DFT results

compound  space group  method  formation enthalpy [eV/atom]
As3 Ga1 In4 Sb2  #8  r2SCAN  -0.3